{"formula": "La3Si on an amorphous HfO2 substrate", "xc": "DFT-r2SCAN", "remark": "a learned potential made the glass", "work function of the parted electrode [eV]": 2.689}
{"formula": "SrRuO3(100) [Pnma]/SrCN2(01-12) [R-3m] contact", "xc": "r2SCAN+rVV10 with HSE06 band edges", "remark": "this method failed a lab check: a barrier's change between two metals on one substrate", "electron barrier [eV]": 2.29, "hole barrier [eV]": 2.12}
{"formula": "CaF2(111) [Fm-3m]/SbI3(0001) [R-3] heterojunction", "xc": "r2SCAN+rVV10 with HSE06 band edges", "valence offset (film less substrate) [eV]": -3.57, "conduction offset (film less substrate) [eV]": 3.73}
{"formula": "PtP2(110) [Pa-3]/Si3N4(10-10) [P31c] heterojunction", "xc": "r2SCAN+rVV10 with HSE06 band edges", "valence offset (film less substrate) [eV]": 1.28, "conduction offset (film less substrate) [eV]": -3.10}
{"formula": "amorphous Si0.7Hf0.3O2 on monolayer WSe2", "xc": "r2SCAN with hybrid band edges", "remark": "a learned potential made the glass; this method failed its lab check", "electron barrier [eV]": 1.979, "hole barrier [eV]": 4.705}
{"formula": "amorphous Si0.6Ti0.4O2/AlGaAs2", "xc": "dielectric-dependent PBE0", "remark": "a learned potential made the glass; this method failed its lab check", "computed insulator gap [eV]": 7.066}
{"formula": "Pm-3m CoGa(111) on I4/mcm TlInSe2(100)", "xc": "r2SCAN+rVV10", "remark": "this method failed a lab check: work of separation", "work of separation [J/m²]": 1.65}
{"formula": "ZnSe/Cd0.1875Mg0.8125S on GaAs(110)", "xc": "HSE06 + spin-orbit coupling", "electron barrier from the first layer into the second [eV]": 0.269, "hole barrier from the first layer into the second [eV]": 1.313, "computed first layer's gap [eV]": 2.318, "computed second layer's gap [eV]": 3.900}
{"formula": "crystalline Ni3W on an amorphous ZrO2 substrate", "xc": "DFT-r2SCAN", "remark": "a learned potential made the glass", "work function of the parted electrode [eV]": 4.834, "unrelaxed work of separation [J/m²]": 2.468}
{"formula": "YPd3/Si(110) interface", "xc": "r2SCAN with HSE06 band edges", "remark": "this method failed its lab check", "electron barrier [eV]": 0.57, "hole barrier [eV]": 0.55}
{"formula": "P-6m2 TaN(11-20) on Cmcm Ca3VN3(010)", "xc": "r2SCAN+rVV10", "shortest distance across [Å]": 2.26, "interface dipole [eV]": 3.41}
{"formula": "P63mc MgTe(11-20) on Fm-3m HfO2(110)", "xc": "r2SCAN+rVV10", "work of separation [J/m²]": 1.00, "shortest distance across [Å]": 1.93, "interface dipole [eV]": 2.59}